{"formula": "ordered Hf0.5Ti0.5Si", "sg": "Pmc21, No. 26", "case": "-1% biaxial strain in the (001) plane", "xc": "PET-OMAD-S (machine-learned potential)", "volume [Å³/atom]": 16}
{"formula": "ZnHfO3", "sg": "R3c", "xc": "SevenNet-l3i5 (machine-learned potential)", "remark": "without LO-TO splitting", "top optical phonon [cm-1]": 727}
{"formula": "O4TaTl", "sg": "Cmc21, No. 36", "case": "-1.6% biaxial strain in the (001) plane", "xc": "MACE-MPA-0 (machine-learned potential)", "energy relative to the unstrained cell [meV/atom]": 4.850, "mean in-plane stress, positive in tension [GPa]": -3.345}
{"formula": "HfPtS2Te2", "sg": "Pm, No. 6", "xc": "rev-vdW-DF2", "computed band gap [eV]": 0.0}